Within ωB97M-V//PBE0-D3(BJ), the gas-phase reaction Y(OMe)3 + NH3 → Y(NH2)(OMe)2 + MeOH (remark: not checked against measurements) is found to have a ΔrG (700 K, 1 bar) of 66 kJ/mol.
Within r2SCAN+rVV10//rev-vdW-DF2, the reaction AlH(CH2CHCH2)* → AlH* + CH2CHCH2* on Al-terminated NiAl(100) (remark: this method puts whole depositions too far uphill) is found to have an energy of reaction with all species adsorbed separately of -0.69 eV.
An O atom (neighbours Ga at 1.84 Å (which has 4 O), In at 2.20 Å (6 O), In at 2.21 Å (5 O)) in amorphous In-Ga-Zn oxide (In:Ga:Zn = 2:3:1) (defect-free, quenched sample 6, 1 eV broadening, energy scale calibrated to ZnO's measured peak) was studied in LAK with a full core hole on r2SCAN geometries (remark: not checked against measurements; a learned potential made the glass), where its oxygen K-edge photoabsorption cross section at peak 1 of 5 equals 1.21 Mb, its O K-edge XAS peak cross-section (peak 2 of 5) equals 0.84 Mb, its photoabsorption cross-section σ at the 3rd of 5 O K-edge peaks equals 0.51 Mb, its σ_abs at the 4th of 5 O K-edge maxima equals 0.38 Mb and its σ_abs at the 5th of 5 O K-edge maxima equals 0.35 Mb.
Within DD-PBE0 on HSE06 geometries, the Mg_Hf–Mg_Hf center in polar orthorhombic HfO2 in Pca21 (charge -1, spin 1/2, about C1 symmetry, nucleus: O with 1 O at 1.33 Å, 1 Mg at 2.06 Å and 1 Hf at 2.30 Å, with the most spin) (remark: this charge is never the stable one; the electron may be partly the host's own; the sign means little, as η is near 1) is found to have a quadrupolar coupling constant χ of oxygen-17 of 13.7 MHz.
Within RPBE on rescaled r2SCAN geometries, an additional Br atom in a-Ti37Al27C36 (in one cell, at the highest saddle of the easiest endless path, with nearby atoms Ti 2.43, Al 2.45, Al 2.52, Ti 2.77 Å away, without zero-point energy) (remark: not checked against measurements; the glass itself settled at a site, which makes this unsure; a most stable site has a host atom moved to another place, and a lower one may have been missed; the chain of hops may not join up in DFT; for H in metallic glasses such barriers are mostly above the measured ones; a learned potential made the glass) is found to have a diffusion activation energy ED of 3.16 eV.
Within DFT (r2SCAN), an unsupported 1.34-nm-thick nanosheet with (100) faces, made of TaC in Fm-3m (6-layer slab at 300 K, current in the [011] direction) (remark: not checked against measurements) is found to have a ballistic-limit G/W (chemical potential shift Δμ = -0.2 eV) of 16.1 G₀/nm, a ballistic-limit G/W (chemical potential shift Δμ = -0.1 eV) of 16.6 G₀/nm, a ballistic-limit G/W (chemical potential shift Δμ = +0.1 eV) of 17.3 G₀/nm and a ballistic-limit G/W (chemical potential shift Δμ = +0.2 eV) of 18.7 G₀/nm.
Within RPBE//r2SCAN+rVV10, the reaction 1/2 Cl2(g) → Cl(surface) on Cl-covered In0.5Ga0.5As(110) at a coverage of 11.0 Cl atoms/nm², starting from the clean surface (A = 1.46 nm² per surface cell) (remark: r2SCAN+rVV10 missed its lab check on metals; a rebuilt layer, which a real surface needn't reach; the alloy is an ordered stand-in) is found to have a mean reaction energy between zero coverage and this coverage of -1.28 eV and a ΔEr averaged over the coverage interval starting at 8.2 nm⁻² and ending at this coverage of -1.05 eV.
Within DFT (r2SCAN), an O atom (bonded to 1 In and 2 Ga; 3.16 Å from the defect) at an O vacancy (charge 0; the missing O was bonded to 2 In and 1 Ga; nearest metals Ga at 1.4 Å, In at 2.1 Å, In at 2.5 Å, Ga at 2.9 Å and Ga at 3.3 Å) in amorphous In-Ga oxide (In:Ga = 1:2) (remark: not checked against measurements; a learned potential made the glass; with the core hole its sign may differ) is found to have an O 1s XPS binding energy shift (initial-state approximation) referenced to the mean of all O sites in the defect-free film of 0.16 eV and an O 1s binding energy shift in the initial-state approximation, relative to the same atom without the defect of 0.00 eV.
La on Al's site next to Y on Al's site in α-Al2O3 in R-3c (charge -1, spin 1/2, about C1 symmetry, nucleus: Al with 6 O at 1.80 to 1.99 Å, 4.72 Å from the atom with the most spin) was studied in PBEsol on HSE06 geometries, where its ²⁷Al nuclear quadrupole coupling constant (NQCC) equals -5.31 MHz and its spin-up minus spin-down electron count in the atom's Voronoi cell equals 0.010 electrons.
An F atom (bonded to C; one of 3 alike) of intact adsorbed CF3 on bare Pnma-NiSi(010) (shortest cell edge along b) (adsorbate coverage of 0.89 per nm²) was studied in r2SCAN ΔSCF on r2SCAN+rVV10 geometries (remark: not checked against measurements; the thin slab distorts; the surface is metastable, as it has a lower form; at best metastable, as a reacted form is lower), where its ΔBE(F 1s) vs. F bonded to H in HF(g) (adsorbate-free surface work function Φ added) equals -2.91 eV, its F 1s BE shift, initial-state part (adsorbate-free surface WF added, reference: F bonded to H in gas-phase HF) equals 1.02 eV and its electronic relaxation part of the work-function-corrected fluorine 1s XPS shift vs. F attached to H in HF vapour (Φ of the adsorbate-free surface added) equals -3.93 eV.
the aqueous cleavage of the Si-Ge bond of SiH2-Ge on an edge of a ten-atom cage cut from silicon and capped with H, as on a (100) face, with Si elsewhere (a cluster model of SiGe) by OH⁻ (3 more waters included explicitly, 1 mol dm⁻³ etchant, proceeds directly with no adduct) was studied in LC-ωPBE-D3(BJ)/SMD//B3LYP-D4 (remark: this method missed its lab check; ωB97M-V's barriers for Ge and SiGe are far above those from measured etch rates), where its overall free-energy barrier ΔG‡ (25 °C, largest climb from the reactants or any earlier minimum) equals 59.3 kJ/mol and its common logarithm of the transition-state theory (TST) rate per bond per second in 1 molar etchant at 25 °C equals 2.4.
the dissociation of adsorbed CH2CH into adsorbed C2H2 and H on the Al/Ru-terminated RuAl(110) surface was studied in optB88-vdW//rev-vdW-DF2 (remark: the same calculation in rev-vdW-DF2 missed its lab check; the saddle is mainly another motion than the bond's breaking), where its Ea from the adsorbed reactant equals 0.47 eV.
amorphous BN (sp²-bonded) containing one interstitial Sb atom (net charge -1, Fermi energy at midgap, cell average over ground-state sites) was studied in PBEsol on r2SCAN geometries (remark: not checked against measurements; the glass is a bond-switching model; the guest binds to a flaw of the glass in some cells; an electronic state is unsure; the glass settled further in some cells), where its solution energy relative to bulk Sb equals 1.23 eV and its solution energy referenced to the isolated Sb atom equals -1.87 eV.
Within LAK on r2SCAN geometries, an O atom (bonded to 3 In; 2.99 Å from the defect) at an O vacancy (charge 0; the missing O was bonded to 2 In and 1 Ga; nearest metals In at 1.6 Å, Ga at 1.6 Å, In at 2.3 Å, In at 3.2 Å and Ga at 3.5 Å) in amorphous In-Ga-O with In:Ga = 3:1 (remark: such values missed their lab check; a learned potential made the glass) is found to have a C_Q(¹⁷O) of 4.72 MHz.
Fe_C in 3C-SiC (defect charge +2, spin moment 2 μB, off-center Fe in a vacancy-interstitial-like configuration) was studied in r2SCAN + T-matrix (remark: not checked against measurements; the defect's scattering is probably a little low; a charged defect's resonance can depend on the cell's size; leaves out scattering by the defect's spin or reorientation), where its frequency of the lowest phonon-scattering resonance, sharp or broad, determined from scattering phase shifts equals 4.0 THz.
Within PBEsol on HSE06 geometries, Sr_Al in AlN (charge +2, spin 3/2, about Cs symmetry, nucleus: Al with 4 N at 1.85 to 1.94 Å, 1.94 Å from the atom with the most spin, mean of 2 alike) (remark: the ground state is unsure) is found to have a ²⁷Al nuclear quadrupole coupling constant (NQCC) of 8.33 MHz and a spin-up minus spin-down electron count in the atom's Voronoi cell of 0.002 electrons.
The O atom (of those within 4 Å) whose 1s level changes most at interstitial H (charge -1) in amorphous In-Ga-O with In:Ga = 1:1 was studied in HSE06 on r2SCAN geometries (remark: such values missed their lab check; a learned potential made the glass; some sites include a lasting rearrangement of the glass; most sites probably have a lower form), where its mean magnitude of the ¹⁷O quadrupolar coupling constant C_Q over 32 sites equals 4.28 MHz, its lowest absolute value of C_Q(¹⁷O) across 32 sites equals 1.73 MHz, its ¹⁷O NMR quadrupolar coupling magnitude abs(C_Q), highest of 32 sites equals 6.09 MHz, its 1σ width of the distribution of oxygen-17 quadrupolar coupling (C_Q) magnitudes over 32 sites equals 1.21 MHz, its magnitude of the ¹⁷O quadrupole coupling constant C_Q (e²qQ/h), mean of 3 sites bonded to 3 Ga equals 5.09 MHz and its mean absolute nuclear quadrupole coupling constant C_Q of oxygen-17 across the 7 sites bonded to 2 indium and 1 gallium neighbours equals 4.42 MHz.
Within PBE0-D3(BJ) on r2SCAN+rVV10 geometries, the reaction Si-O + H2S → Si-SH + H-O of one molecule with one Si-O bond in fluorosilicate glass (SiOF) with 7% F (modelled as Si36F8O68) (at one 1.63 Å bond picked for a low product, with the attacked Si bonded to 4 O, and the leaving O to 2 Si at an angle of 128° to the bond) (remark: barely checked against measurements; the glass is a bond-switching model; probably about 0.2 eV too low, to judge by coupled cluster on molecules) is found to have a transition state energy ETS (referenced to the free gas and pristine glass) of 2.83 eV and an Ea (from the molecule's lowest state next to the bond) of 2.78 eV.
Within r2SCAN ΔSCF on r2SCAN+rVV10 geometries, a C atom (in C9H21O3Ti; bonded to 3 H and C; one of 6 alike) of the adsorbed product of the step O-H* + Ti(OiPr)4 → O-Ti(OiPr)3* + iPrOH on hydroxylated m-ZrO2(001) at a bridging OH coverage of 7.5 nm⁻² (adsorbate coverage of 0.93 per nm²) (remark: its lab check passed, but had no case like this; the product may have lower forms) is found to have an EB(C 1s) (adsorbate-free surface E_vac = 0, calibrated to one experimental line) of 289.70 eV.
Within hybrid DFT (HSE06), the Si_Ga–Zn_Ga center in ZnGaInO4 in P2/m (ordered-cation model, N↑ − N↓ equivalent to 1 μB at q = +1 and 0 μB at q = 0) (remark: such values missed their lab check) is found to have an effective phonon frequency ħΩ for charge state +1 in the +1/0 configuration coordinate diagram of 24 meV, a structural relaxation energy of the q = 0 state from the atomic positions of the q = +1 state of 1.12 eV, a Huang–Rhys factor on the q = 0 potential energy surface, starting from the q = +1 structure of 31, an effective phonon frequency ħΩ for charge state 0 in the +1/0 configuration coordinate diagram of 31 meV and an emission FWHM at 0 K for electron capture in charge state +1 of 0.51 eV.
a bilayer heterojunction with a GaSe top layer and a polar CuBiP2Se6 bottom layer (GaSe on the polar layer's Cu-free face, √3×√3 on 1×1 cells twisted by 30°, polar layer strained to fit with its dipole pointing away from the interface) was studied in r2SCAN+rVV10 (remark: not checked against measurements), where its valence band maximum relative to the vacuum above (at 0.43 of the way from Γ to M in the supercell's folded zone) equals -5.887 eV, its projected weight of the highest-energy valence band state on layer 1 from the bottom equals 55 %, its projected weight of the highest-energy valence band state on layer 2 from the bottom equals 45 %, its lowest conduction band energy (at Γ of the folded supercell zone) minus the top vacuum energy equals -4.200 eV, its layer 1 contribution to the CBM (layers counted from the bottom) equals 97 % and its layer 2 contribution to the CBM (layers counted from the bottom) equals 3 %.
Within HSE06 ΔSCF on r2SCAN geometries, an O atom (neighbours Zn at 1.93 Å (which has 4 O), In at 2.11 Å (6 O), In at 2.15 Å (5 O), In at 2.53 Å (4 O); 3.1 Å from the defect) at an O vacancy (charge 0; the missing O was bonded to 4 In; nearest metals In at 1.8 Å, In at 2.1 Å, In at 2.2 Å, In at 2.8 Å and In at 3.5 Å) in amorphous In-Ga-Zn-O (In:Ga:Zn = 4:1:1) (remark: not checked against measurements; a learned potential made the glass; includes a lasting rearrangement of the glass) is found to have a ΔBE(O 1s) relative to the O mean in the defect-free film of -0.08 eV.
Within HSE06 ΔSCF on r2SCAN geometries, Bi_Cd in CdTe (charge +1, atom: Cd with 4 Te at 2.82 to 2.88 Å, 4.7 Å from the defect) (remark: such values missed their lab check, which had only other elements) is found to have a change in cadmium 3d binding energy from its perfect-crystal value of 0.29 eV.
Within hybrid DFT (HSE06), Cu_Hf in hafnon (HfSiO4) (charge -1, spin 1, about C2v symmetry, nucleus: Cu with 6 O at 1.99 to 2.18 Å, part of the defect and with the most spin) (remark: transition-metal guests' couplings missed their lab check; much of the isotropic part may be the PAW potential's error; the orbital term is left out, and may be large) is found to have an isotropic ⁶³Cu HFCC of -258 MHz.
Within rev-vdW-DF2//r2SCAN+rVV10, the reaction Sn(NMe2)4 → Sn(NMe2)3* + NMe2* (dissociative adsorption) on bare α-quartz SiO2(0001), closed by siloxane bridges (lateral cell area of 1.44 nm²) (remark: not checked against measurements; another bond may react more easily; may be largely strain) is found to have an overall reaction energy, from the separated reactants to the product of 2.72 eV.
Within DFT (PBEsol), anti-site disordering in Co2Si in Pnma (LRO parameter η = 0.91 (η = 1 perfectly ordered, η = 0 random), spins initialized parallel) is found to have a root mean square deviation (RMSD) of atomic positions from the lattice sites of 0.08 Å and a largest principal strain against the perfect crystal at equal volume, in any cell, uncertain by up to 2 points of 0.9 %.
Within transition-state theory on RPBE with r2SCAN+rVV10's prefactor, a single Mn adatom on Cu(111) with both in-plane lattice constants reduced by 3% (remark: not checked against measurements; only a scale, as the barrier is under 3 kT) is found to have a jump rate per path along the easiest diffusion direction at 25 °C of 7e+11 s⁻¹, a jump rate per path along the easiest diffusion direction at 100 °C of 8.2e+11 s⁻¹, a jump rate per path along the easiest diffusion direction at 250 °C of 9.8e+11 s⁻¹ and a jump rate per path along the easiest diffusion direction at 400 °C of 1.1e+12 s⁻¹.
A (375) slab of NiSi2 (fluorite-type, no reconstruction, stoichiometric stepped surface with (111) terraces ending in a full Si-Ni-Si layer, edge termination ranked second in stability by PBEsol at the midpoint of the chemical potential range, minimum coordination number 5 (on Si)) was studied in RPBE on rescaled PBEsol geometries (remark: not checked against measurements), where its work function Φ equals 4.67 eV.
Within DFT (r2SCAN), a Zn atom (bonded to 3 O and 1 H; to 4 O without the defect; 1.68 Å from the defect) at interstitial H (charge -1; as H on metal; nearest metals Zn at 1.6 Å, Zn at 1.7 Å, Zn at 2.7 Å, In at 2.9 Å and Zn at 3.2 Å) in amorphous In-Zn-O with In:Zn = 1:3 (remark: such values missed their lab check; a learned potential made the glass; usually not the lowest form at this charge; includes a lasting rearrangement of the glass) is found to have a ⁶⁷Zn C_Q of 50.5 MHz and a η (EFG) of 0.03.
the reaction Pt(CH3)3Cp(g) + (CH3)3CNH2(g) → Pt(s) + CH3C(CH2)NH2(g) + 9/2 C2H4(g) was studied in ωB97M-V with measured sublimation enthalpies (remark: this method missed its lab check), where its heat of reaction at 298 K (ΔH) equals 1.14 eV.
Within optB88-vdW//rev-vdW-DF2, the reaction CH3CH(CH3)OH* → CH3CH(CH3)O* + H* on Ir(111) precovered with 1.9 hfac per nm² (1.61 nm² cell, hfac: hexafluoroacetylacetonate) (remark: the same calculation in rev-vdW-DF2 missed its lab check on clean surfaces' barriers; the clean surface's cell may differ in width) is found to have a change in apparent activation energy relative to the clean surface, both measured from the gas phase of -0.10 eV.
Within RPBE//rev-vdW-DF2, atomic I adsorbed on Co/Si-terminated CoSi(100) precovered with 13.7 Si per nm² (1.17 nm² cell) (remark: the same calculation in rev-vdW-DF2 missed its lab check on clean surfaces) is found to have a ΔE_ads (negative for stable adsorption) of -2.34 eV and a change in adsorption energy relative to the clean surface (positive = weaker binding) of -0.15 eV.